Simulation summary

Task: estimate the r2SCAN result for ZrRuAg2 (P4/mmm, No. 123).
Answer: density of states within about 0.2 eV of the Fermi energy 0.143 states/eV per atom, Drude plasma energy ħω_p averaged over directions 2.514 eV, unscreened plasma energy in the basal plane 2.397 eV, intraband plasma energy for polarisation parallel to the c axis 2.733 eV, ρ × λ (directional average) 47.04 10⁻¹⁶ Ω m² and ab-plane ρ × λ 55.08 10⁻¹⁶ Ω m²

Q: What does PBEsol give for Nb5VMo2 (C2, No. 5) (-1.5% strain applied along the [100] axis)?
A: The density of states within about 0.2 eV of the Fermi energy is 1.005 states/eV per atom, the E_strained − E_unstrained is 1.031 meV/atom and the uniaxial stress (tension positive) is -1.614 GPa.

Q: What does r2SCAN+SOC give for L12 Pt3Al (-1.6% equibiaxial strain in (110))?
A: The density of states within about 0.2 eV of the Fermi energy is 0.593 states/eV per atom, the ⟨vF⟩ is 3.739 10⁵ m/s, the E_strained − E_unstrained is 9.942 meV/atom and the average in-plane stress (tensile positive) is -6.798 GPa.

Q: What does r2SCAN give for SrLaAgCu (F-43m) (on the lattice of CaLaAgCu)?
A: The density of states within about 0.2 eV of the Fermi energy is 0.697 states/eV per atom, the ⟨vF⟩ is 4.455 10⁵ m/s, the Drude plasma energy ħω_p averaged over directions is 4.411 eV and the ρ × λ (directional average) is 13.54 10⁻¹⁶ Ω m².

Task: estimate the r2SCAN+SOC result for ordered Si0.5Ge0.125Sn0.375 (R3m, No. 160) (+1% equibiaxial strain in (0001)).
Answer: density of states within about 0.2 eV of the Fermi energy 0.142 states/eV per atom

Q: What does LDA give for VWS4 (Amm2, No. 38) (lattice parameters set to NbWS4 values)?
A: The density of states within about 0.2 eV of the Fermi energy is 0.425 states/eV per atom, the spin polarization near the Fermi level is -33.57 % and the largest on-site spin moment is 0.519 μ_B.

Task: estimate the mBEEF result for AlIn2Se2S2 (C2/m, No. 12).
Answer: density of states within about 0.2 eV of the Fermi energy 0.235 states/eV per atom

Q: What does LDA give for CoAsS (Pmn2_1, No. 31) (shear strain of +3.6% between the [010] and [001] directions)?
A: The density of states within about 0.2 eV of the Fermi energy is 0.106 states/eV per atom, the E_strained − E_unstrained is 8.231 meV/atom and the shear stress σs is 5.218 GPa.

Task: estimate the SCAN result for HfTiWSi6 (P2, No. 3).
Answer: density of states within about 0.2 eV of the Fermi energy 0.239 states/eV per atom

Q: What does TM give for TiMoPtNi (Pmmm, No. 47) (lattice parameters set to VMoPtNi values)?
A: The density of states within about 0.2 eV of the Fermi energy is 0.713 states/eV per atom, the ⟨vF⟩ is 4.027 10⁵ m/s and the largest on-site spin moment is 0.002 μ_B.

Task: estimate the r2SCAN+SOC result for MnSeF (P3m1, No. 156).
Answer: density of states within about 0.2 eV of the Fermi energy 0.325 states/eV per atom, largest on-site spin moment 4.132 μ_B and largest single-atom μ_orb (magnitude) 0.012 μ_B

Q: What does HSE06 give for MgIrPtZn (F-43m, No. 216)?
A: The density of states within about 0.2 eV of the Fermi energy is 0.222 states/eV per atom and the ⟨vF⟩ is 11.21 10⁵ m/s.

Q: What does r2SCAN+D3(BJ) give for Ca3ZnAl3Cd2 (P-62m, No. 189)?
A: The density of states within about 0.2 eV of the Fermi energy is 0.370 states/eV per atom.

Task: estimate the GFN1-xTB (tight binding) result for Si5C (I-4m2, No. 119) (+2.25% equibiaxial strain in (001)).
Answer: density of states within about 0.2 eV of the Fermi energy 0.046 states/eV per atom, E_strained − E_unstrained 9.456 meV/atom and average in-plane stress (tensile positive) 3.778 GPa

Task: estimate the HSE06 result for LuPd (Cmcm, No. 63) (lattice parameters set to YPd values).
Answer: density of states within about 0.2 eV of the Fermi energy 0.521 states/eV per atom and ⟨vF⟩ 6.164 10⁵ m/s

Task: estimate the SCAN result for ZrAuZnSn (Pmmm, No. 47).
Answer: density of states within about 0.2 eV of the Fermi energy 0.345 states/eV per atom and ⟨vF⟩ 6.613 10⁵ m/s